RPBE on rescaled r2SCAN geometries run on NiSi [Pnma, orthorhombic], free-standing (100) slab, 1.28 nm thick,, 20 atomic layers, Si termination top and bottom, bulk-truncated d_12(Si–Ni) = 0.87 Å, ordered N adatoms (5.4 nm⁻²) on the top face only (remark: partly reconstructed from the ideal cut; functionals differ widely on its moments) finished: DOS at E_F per conductor atom = 0.504 states/(eV atom)